1. Cs3LiTh2S6 (C2/m): r2SCAN+SOC valence spin splitting 0.00 meV, valence spin splitting coefficient α 0.00 eV Å, conduction spin splitting 0.00 meV, conduction spin splitting coefficient α 0.00 eV Å
2. RbCeAuS3 (Cmcm): r2SCAN+SOC valence spin splitting 0.00 meV, valence spin splitting coefficient α 0.00 eV Å, conduction spin splitting 0.00 meV, conduction spin splitting coefficient α 0.00 eV Å
3. GeSi2As4 (I-42m): r2SCAN+SOC valence spin splitting 0.00 meV, conduction spin splitting 0.00 meV, conduction spin splitting coefficient α 0.11 eV Å
4. C22H26CdCl2N6O12 (P-1): r2SCAN+SOC valence spin splitting 0.00 meV, valence spin splitting coefficient α 0.00 eV Å, conduction spin splitting 0.00 meV, conduction spin splitting coefficient α 0.00 eV Å